First-principles data

RPBE on r2SCAN geometries run on a vacancy of Ru in amorphous Ru70Ta30, mean over sites (remark: not checked against measurements; a learned potential made the glass; sites were chosen for an easy hop of the host's atom) finished: barrier for a neighbouring Ru atom to hop in = 0.40 eV